Calculated properties

1. Rb2NaNiF6(1 1 0) [Fm-3m, No. 225], film thickness 11.8 Å: r2SCAN+rVV10 highest spin moment of any atom 2.116 μB